{"formula": "Ba3MgP2O", "sg": "P4/mmm", "xc": "PBE", "volume [Å³/atom]": 32.6}
{"formula": "Mg2GeSiN4", "sg": "Pc", "case": "under uniaxial strain of -0.8% in the [100] direction", "xc": "PBEsol", "longest distance from N to its first shell of neighbours [Å]": 2.105, "mean transverse strain [%]": 0.181}